Calculated properties

MgAl₂Se₄ (No. 121), Br on the Se site, 1 in 20; r2SCAN; substitution energy: 1.77 eV
RhCo₂NiAl₄ (101̄0) surface (No. 166), 5.9 Å film; PBEsol; surface energy: 2.43 J/m2